Computed values

vacuum-separated ZrO2 (211) slab containing 5 cation planes and constructed from the antipolar orthorhombic structure (space group Pbca), indexed on a 10.1 × 5.3 × 5.1 Å cell, at +3% biaxial strain, bare by LDA on r2SCAN+rVV10 geometries (remark: not checked against measurements; it may have no barrier to the lower form; only metastable) => surface formation energy (mean of both faces, relative to the equally strained crystal) 1.38 J/m², excess energy over the strain-free bulk monoclinic polymorph (P21/c) 551.3 meV per cation, absolute vacuum-level difference between the two surfaces 0.00 eV
suspended 6-cation-layer-thick membrane cut parallel to the (010) plane of polar orthorhombic HfO2 (Pmn2_1), indexed on a 3.4 × 5.1 × 3.8 Å cell, with 2 H2O taken up on each face per 26 Å² cell by r2SCAN+rVV10 (remark: this method missed its lab check) => surface formation energy (mean of both faces, relative to the crystal and free H2O at 0 K) 0.06 J/m², total-energy change on adsorption per H2O added to the pristine slab (negative if stabilizing) -1.012 eV
Co (cobalt) (Fm-3m), (3 -1 1) facet, unreconstructed, vicinal to (100) by RPBE on rescaled PBEsol geometries (remark: not checked against measurements) => surface formation energy 2.23 J/m²